DFT results

RPBE on r2SCAN+rVV10 geometries gives a shorted capacitor of polar (Pca21) Hf0.5Zr0.5O2 (001) between Mo(110) electrodes (8 cation planes thick, ordered alloy, bcc Mo strained to fit the film, abrupt single-domain model, polarization counted from cubic fluorite, with 1/2 O added for each outermost cation at its top interface) (remark: not checked against measurements; such voltages were far off in lab checks, mostly with the wrong sign) a built-in voltage (top electron barrier minus bottom, at zero displacement field) of -0.06 V.